* TiSi2 (Cmcm), interstitial Ar, most stable site, Ar taken from Ar gas: PBEsol on rescaled r2SCAN geometries (remark: not checked against measurements; the lowest interstitial has a host atom off its site, which may take a high barrier to reach; the small cell strains the interstitial, raising its energy) E_sol (no ZPE) 10.58 eV, solution energy with zero-point vibrational energy (ZPVE) evaluated at the r2SCAN level 10.63 eV
* cubic AlRh (Pm-3m), Al-site Cr (CrAl), rich limits set by the pure elements or spontaneous vacancies, ignoring other compounds: DFT (r2SCAN) (remark: not checked against measurements) solution energy of Cr under Rh-rich conditions, relative to bulk Cr -0.27 eV, solution energy of Cr under Al-rich conditions, relative to bulk Cr 1.51 eV
* tetragonal AlTiN₂ (I4₁/amd), interstitial Cd (Cdᵢ), an ordered alloy: optB86b-vdW on r2SCAN geometries (remark: not checked against measurements; a lower, disordered structure isn't counted; it pushes an atom of Ti off its site) dissolution energy of Cd, referenced to bulk Cd 12.02 eV
* W atom inserted into amorphous Zr₂Al₂O₇, charge +2, Fermi level at mid-gap, mean over cells' lowest sites: r2SCAN+rVV10 on r2SCAN geometries (remark: not checked against measurements; a learned potential made the glass) E_sol (ref. bulk W) 2.37 eV, incorporation energy relative to an isolated W atom -5.98 eV
* Sn atom inserted into amorphous W₃₉Si₂₃N₃₈, relaxed from the largest voids, mean over sites: PBEsol on r2SCAN geometries (remark: not checked against measurements; a learned potential made the glass; an estimate, as the glass settled further at some sites; the glass settled further at some sites) E_sol (ref. bulk Sn) 0.68 eV
* cubic AlIr (Pm-3m), Ir-site Pt (PtIr): optB86b-vdW on r2SCAN geometries (remark: not checked against measurements) Pt impurity formation energy, referenced to bulk Pt and bulk Ir 0.43 eV
* ZrN (Fm-3m), Ge on N's site: RPBE on r2SCAN geometries (remark: not checked against measurements) Ge impurity formation energy, referenced to bulk Ge and N₂ 5.34 eV
* isolated Ir atom dissolved in borosilicate glass (B/Si = 4/15), charge 0, mean over cells' lowest sites: DFT (r2SCAN) (remark: not checked against measurements; the glass is a bond-switching model) E_sol (ref. bulk Ir) 4.88 eV, incorporation energy relative to an isolated Ir atom -2.22 eV
* NbAl3 (I4/mmm), Ga on Al's site, the lowest of the inequivalent sites, rich limits set by the pure elements or spontaneous vacancies, ignoring other compounds: PBEsol on r2SCAN geometries (remark: not checked against measurements) solution energy of Ga under Nb-rich conditions, relative to bulk Ga -0.57 eV, solution energy of Ga under Al-rich conditions, relative to bulk Ga -0.01 eV
* hexagonal AlTi₂C (P6₃/mmc), interstitial N (Nᵢ), most stable site, N next to 3 Al and 2 Ti, N taken from N2 gas: r2SCAN+rVV10 on rescaled r2SCAN geometries (remark: not checked against measurements) E_sol (no ZPE) -1.59 eV, solution energy with zero-point vibrational energy (ZPVE) evaluated at the r2SCAN level -1.57 eV
* tetragonal Al₃Ru₂ (I4/mmm), one Br atom captured by the Al monovacancy, the lowest of the inequivalent Al sites, Br next to 5 Ru and 5 Al, including the vacancy's formation, Br taken from HBr with release of H2, removed Al referred to the pure element: RPBE on rescaled r2SCAN geometries (remark: not checked against measurements) E_sol (no ZPE) 3.99 eV, solution energy with zero-point vibrational energy (ZPVE) evaluated at the r2SCAN level 4.00 eV
* Ti3SiC2 (P63/mmc), La on Ti's site, the lowest of the inequivalent sites: DFT (r2SCAN) (remark: not checked against measurements) La impurity formation energy, referenced to bulk La and bulk Ti 2.78 eV
* NiAl (Pm-3m), Sb on Al's site: optB86b-vdW on r2SCAN geometries (remark: not checked against measurements) Sb impurity formation energy, referenced to bulk Sb and bulk Al 2.05 eV
* La atom inserted into amorphous HfO₂, charge +3, Fermi level at mid-gap, mean over cells' lowest sites: HSE06 on r2SCAN geometries (remark: not checked against measurements; a learned potential made the glass) incorporation energy relative to an isolated La atom -8.59 eV
* trigonal Ta₂N (P-31m), Ta-site Hf (HfTa): DFT (r2SCAN) (remark: not checked against measurements) Hf impurity formation energy, referenced to bulk Hf and bulk Ta -0.69 eV
* an extra Ir atom in amorphous ZrO2, charge 0, mean over cells' lowest sites: DD-PBE0 on r2SCAN geometries (remark: not checked against measurements; a learned potential made the glass) incorporation energy relative to an isolated Ir atom -3.16 eV
* cubic RuSi (Pm-3m), Si-site Ti (TiSi), rich limits set by the pure elements or spontaneous vacancies, ignoring other compounds: PBEsol on r2SCAN geometries (remark: not checked against measurements) solution energy of Ti under Ru-rich conditions, relative to bulk Ti -1.55 eV, solution energy of Ti under Si-rich conditions, relative to bulk Ti -0.63 eV
* cubic Ni₃Si (Pm-3m), Ni-site Cd (CdNi), rich limits set by the pure elements or spontaneous vacancies, ignoring other compounds: optB86b-vdW on r2SCAN geometries (remark: not checked against measurements) solution energy of Cd under Ni-rich conditions, relative to bulk Cd 1.96 eV, solution energy of Cd under Si-rich conditions, relative to bulk Cd 1.36 eV
* tetragonal Ti₂N (P4₂/mnm), one P atom captured by the Ti monovacancy, P next to 5 Ti and 1 N, host N displaced off the lattice sites, including the vacancy's formation, P taken from PH3 with release of H2, removed Ti referred to the pure element: r2SCAN+rVV10 on rescaled r2SCAN geometries (remark: not checked against measurements) E_sol (no ZPE) 3.01 eV, solution energy with zero-point vibrational energy (ZPVE) evaluated at the r2SCAN level 2.83 eV
* an extra Zn atom in amorphous Ga2O3, charge +2, Fermi level at mid-gap, mean over cells' lowest sites: r2SCAN+rVV10 on r2SCAN geometries (remark: not checked against measurements; a learned potential made the glass) E_sol (ref. bulk Zn) -2.48 eV, incorporation energy relative to an isolated Zn atom -4.16 eV
* tetragonal Al₃Ti (I4/mmm), interstitial P (Pᵢ), most stable site, P next to 5 Al and 4 Ti, host Al displaced off the lattice sites, P taken from P2 gas: DFT (r2SCAN) (remark: not checked against measurements) E_sol (no ZPE) 0.47 eV, solution energy E_sol including zero-point energy 0.50 eV
* Ni2Si (Pnma), interstitial Pd: PBEsol on r2SCAN geometries (remark: not checked against measurements; it pushes an atom of Ni off its site) dissolution energy of Pd, referenced to bulk Pd 3.18 eV
* TiC (Fm-3m), interstitial Ta: optB86b-vdW on r2SCAN geometries (remark: not checked against measurements; it pushes an atom of Ti off its site) dissolution energy of Ta, referenced to bulk Ta 7.57 eV
* Ni2Al3 (P-3m1), Rh on Ni's site, rich limits set by the pure elements or spontaneous vacancies, ignoring other compounds: optB86b-vdW on r2SCAN geometries (remark: not checked against measurements) solution energy of Rh under Ni-rich conditions, relative to bulk Rh -0.43 eV, solution energy of Rh under Al-rich conditions, relative to bulk Rh -1.97 eV